crystal; case; functional; remark; adsorbate binding energy Eb (more negative = stronger binding) [eV]; energy of adsorption from half an isolated N2 molecule [eV]
atomically adsorbed nitrogen on bare α-Al2O3(0001); adsorbate density 0.73 nm^-2; HSE06-D3//r2SCAN+rVV10; not checked against measurements; -0.95; 3.95